Computed values

| Crystal | Case | Theory | Remark | Result |
|---|---|---|---|---|
| C11b MoSi2(110) / about 10 Å of melt-quenched TaN / C11b MoSi2(110) junction | lowest-energy of 3 small samples, layers listed bottom to top, close-packed rows parallel | DFT (r2SCAN) | a learned potential made the glass | mean net atomic charge of interlayer N (Bader analysis) -1.70 e; mean net atomic charge of interlayer Ta (Bader analysis) 1.76 e |
| bcc W(110)/N/bcc W(110) junction with 3.5 N atoms per nm² | bottom-to-top order, close-packed directions parallel | DFT (r2SCAN) | an idealized interface | mean net atomic charge of interlayer N (Bader analysis) -1.50 e; nearest-neighbor N-W distance (shortest) 2.04 angstrom |